{"compound": "clean (110) surface of molybdenum", "system": "Cl atom (bonded to 3 Mo of the surface) of the adsorbed product of the step MoOCl4 → MoOCl3* + Cl*, surface coverage 0.89 nm⁻²", "method": "r2SCAN ΔSCF on r2SCAN+rVV10 geometries", "remark": "its lab check passed, but had no case like this; the product may have lower forms", "Cl 2p3/2 binding energy (referenced to the Fermi level, calibrated to one measured line) [eV]": 199.39}
{"compound": "clean (111) surface of iridium", "system": "Cl atom (in BCl2; bonded to B) of reacted BCl3 (split into BCl2 (on Ir) and Cl (on Ir)), surface coverage 0.98 nm⁻²", "method": "r2SCAN ΔSCF on r2SCAN+rVV10 geometries", "remark": "its lab check passed, but had no case like this; other products may be lower", "Cl 2p3/2 binding energy (referenced to the Fermi level, calibrated to one measured line) [eV]": 199.17}
{"compound": "Cl/Si(100)-(2×1) (1 ML, one Cl per dimer atom)", "system": "Cl atom (bonded to Al; one of 3 alike) of intact adsorbed AlCl3, surface coverage 0.85 nm⁻²", "method": "PBEsol ΔSCF on r2SCAN+rVV10 geometries", "remark": "its lab check passed, but had no case like this", "Cl 2p3/2 core-level binding energy (CLBE, from the surface's pre-adsorption vacuum level, aligned to one measured peak) [eV]": 204.14}
{"compound": "hydroxylated m-HfO2(-111) slab with 2.3 singly coordinated and 2.3 bridge-bonded OH groups per nm² of surface", "system": "Cl atom (bonded to Mo) of intact adsorbed MoO2Cl2, surface coverage 0.76 nm⁻²", "method": "PBEsol ΔSCF on r2SCAN+rVV10 geometries", "remark": "its lab check passed, but had no case like this", "Cl 2p3/2 core-level binding energy (CLBE, from the surface's pre-adsorption vacuum level, aligned to one measured peak) [eV]": 204.07}
{"compound": "pristine NiAl (110) facet", "system": "Cl atom (bonded to Ta) of intact adsorbed TaCl5, surface coverage 1.08 nm⁻²", "method": "RPBE ΔSCF on r2SCAN+rVV10 geometries", "remark": "its lab check passed, but had no case like this; a charge-transfer final state, so the main line may lie higher", "Cl 2p3/2 binding energy (referenced to the Fermi level, calibrated to one measured line) [eV]": 197.73}
{"compound": "bare α-Al2O3(0001)", "system": "Cl atom (bonded to Al of the surface) of reacted SnCl4 (split into Cl3Sn (on Al and O) and Cl (on Al)), coverage 0.73 per nm²", "method": "r2SCAN ΔSCF on r2SCAN+rVV10 geometries", "remark": "its lab check passed, but had no case like this; other products may be lower", "Cl 2p3/2 core-level binding energy (CLBE, from the surface's pre-adsorption vacuum level, aligned to one measured peak) [eV]": 202.98}
{"compound": "pristine AlN (10-10) facet", "system": "Cl atom (in AlCl2; bonded to Al, and to Al of the surface) of reacted AlCl3 (split into AlCl2 (on Al and N) and Cl (on Al)), surface coverage 1.08 nm⁻²", "method": "HSE06 ΔSCF on r2SCAN+rVV10 geometries", "remark": "its lab check passed, but had no case like this; other products may be lower", "Cl 2p3/2 core-level binding energy (CLBE, from the surface's pre-adsorption vacuum level, aligned to one measured peak) [eV]": 205.09}
{"compound": "pristine RuAl (110) facet", "system": "Cl atom (bonded to S, and to Ru of the surface) of intact adsorbed SOCl2, surface coverage 1.00 nm⁻²", "method": "r2SCAN ΔSCF on r2SCAN+rVV10 geometries", "remark": "its lab check passed, but had no case like this; partly dissociated, with a bond stretched by over 18%; at best metastable, as a reacted form is lower", "Cl 2p3/2 binding energy (referenced to the Fermi level, calibrated to one measured line) [eV]": 197.98}
{"compound": "bare amorphous InGaZnO4", "system": "Cl atom (bonded to Cl, and to Zn of the surface) of intact adsorbed Cl2, coverage 0.86 per nm²", "method": "r2SCAN ΔSCF on r2SCAN+rVV10 geometries", "remark": "its lab check passed, but had no case like this; one small patch, and a learned potential made the glass; partly dissociated, with a bond stretched by over 18%; at best metastable, as a reacted form is lower", "Cl 2p3/2 core-level binding energy (CLBE, from the surface's pre-adsorption vacuum level, aligned to one measured peak) [eV]": 204.59}
{"compound": "silanol-terminated SiO2 (α-cristobalite, (101) face) with 4.9 single ≡Si–OH sites per nm²", "system": "Cl atom (in Cl3MoO; bonded to Mo; one of 3 alike) of the adsorbed product of the step O-H* + MoOCl4 → O-MoOCl3* + HCl, surface coverage 0.61 nm⁻²", "method": "PBEsol ΔSCF on r2SCAN+rVV10 geometries", "remark": "its lab check passed, but had no case like this; the product may have lower forms; less sure, as electrons probably drifted into a level that the hole pulls down", "Cl 2p3/2 core-level binding energy (CLBE, from the surface's pre-adsorption vacuum level, aligned to one measured peak) [eV]": 205.24}
{"compound": "bare Ru(0001)", "system": "Cl atom (bonded to 3 Ru of the surface; one of 2 alike) of the adsorbed product of the step TiCl3* → TiCl2* + Cl* (earlier: TiCl4 dissociates at its bond to Cl), coverage 0.99 per nm²", "method": "RPBE ΔSCF on r2SCAN+rVV10 geometries", "remark": "its lab check passed, but had no case like this; the product may have lower forms", "Cl 2p3/2 binding energy (referenced to the Fermi level, calibrated to one measured line) [eV]": 198.92}
{"compound": "pristine MgO (100) facet", "system": "Cl atom (bonded to Ti, and to Mg of the surface; one of 4 alike) of intact adsorbed TiCl4, surface coverage 0.71 nm⁻²", "method": "HSE06 ΔSCF on r2SCAN+rVV10 geometries", "remark": "its lab check passed, but had no case like this; a bond of the surface opens", "Cl 2p3/2 core-level binding energy (CLBE, from the surface's pre-adsorption vacuum level, aligned to one measured peak) [eV]": 203.34}
{"compound": "amorphous Si3N4 slab terminated by NH2 (4.3 nm⁻²) and NH (4.3 nm⁻²)", "system": "Cl atom (bonded to Si; accepting an H bond from N; one of 2 alike) of intact adsorbed SiCl4, surface coverage 0.86 nm⁻²", "method": "PBEsol ΔSCF on r2SCAN+rVV10 geometries", "remark": "its lab check passed, but had no case like this; one small patch, and a learned potential made the glass; the surface is metastable, as it has a lower form; a bond of the surface opens", "Cl 2p3/2 core-level binding energy (CLBE, from the surface's pre-adsorption vacuum level, aligned to one measured peak) [eV]": 203.29}
{"compound": "CoSi2(111) (bare, Si-Co-Si termination)", "system": "Cl atom (bonded to Al) of intact adsorbed AlCl3, surface coverage 0.91 nm⁻²", "method": "PBEsol ΔSCF on r2SCAN+rVV10 geometries", "remark": "its lab check passed, but had no case like this", "Cl 2p3/2 binding energy (referenced to the Fermi level, calibrated to one measured line) [eV]": 198.61}
{"compound": "bare Cu(111)", "system": "Cl atom (bonded to Hf, and to Cu of the surface) of intact adsorbed HfCp2Cl2, coverage 1.14 per nm²", "method": "RPBE ΔSCF on r2SCAN+rVV10 geometries", "remark": "its lab check passed, but had no case like this", "Cl 2p3/2 binding energy (referenced to the Fermi level, calibrated to one measured line) [eV]": 198.92}
{"compound": "clean (110) surface of tungsten", "system": "Cl atom (bonded to Mo, and to 2 W of the surface) of intact adsorbed MoO2Cl2, surface coverage 0.88 nm⁻²", "method": "PBEsol ΔSCF on r2SCAN+rVV10 geometries", "remark": "its lab check passed, but had no case like this; partly dissociated, with a bond stretched by over 18%; at best metastable, as a reacted form is lower", "Cl 2p3/2 binding energy (referenced to the Fermi level, calibrated to one measured line) [eV]": 199.13}